* underdense amorphous InGaZnO4 of density 5.24 g/cm³, O atom (bonded to 2 Ga and 1 Zn; 3.86 Å from the defect) at an O vacancy (charge +2; the missing O was bonded to 1 In, 1 Ga and 1 Zn; nearest metals In at 2.6 Å, Zn at 2.9 Å and Zn at 3.4 Å): HSE06 on r²SCAN geometries (remark: such values missed their lab check; a learned potential made the glass; includes a lasting rearrangement of the glass) electric quadrupole coupling constant C_Q of the O-17 nucleus 5.44 MHz